First-principles data

When the reaction In-O-H* + InMe3 → In-O-InMe2* + CH4 (next cycle's ligand exchange; following O-H* + InMe3 → O-InMe2* + CH4 and then O-InMe2* + H2O → O-InMe(OH)* + CH4 and then O-InMe(OH)* + H2O → O-In(OH)2* + CH4; the grafted In is bonded to one O and one OH of the surface) on (101) surface of α-cristobalite SiO2 with 4.9 Q³ silanols per nm² (slab area 1.63 nm² per cell) is calculated with HSE06-D3(BJ)//r²SCAN+rVV10 (remark: the reference surface relaxed to a lower form; the starting fragment isn't quite the equation's), the computed thin-slab Eg including surface states prior to reaction is 6.40 eV, the highest occupied orbital energy E_HOMO of the unreacted slab (vacuum level at zero) is -8.60 eV, the energy of the slab's lowest unoccupied state relative to the vacuum level before reaction is -2.21 eV and the computed thin-slab band gap including surface states at the transition state is 4.25 eV. When the etch step (*Si)(*SiH)2Si• + CF3I(g) → (*Si)(*SiH)2SiI + CF3(g) (the dangling bond taking I from CF3I) on Si(110) surface with each topmost Si atom bonded to one H atom (supercell cross-section 1.25 nm²) is calculated with HSE06-D3(BJ)//r²SCAN+rVV10 (remark: its k-points omit Γ, so the gap may be too wide; the saddle may be that of another motion), the computed band gap of the thin slab at the transition state, including surface states is 1.52 eV.